| Crystal | System | Functional | Remark | IAO partial charge on N in the ground state [e] |
|---|---|---|---|---|
| Si3N4/Si(111) | N atom (bonded to 3 Si at 1.72 to 1.84 Å; 5.0 Å from the defect's centre; 2.9 Å into the amorphous Si3N4 from the other interface) at an N vacancy (charge +1; 4.2 Å into the amorphous Si3N4 from the interface) in a stack | DFT-HSE06 | one small model of the interface; atoms move off their sites | -1.07 |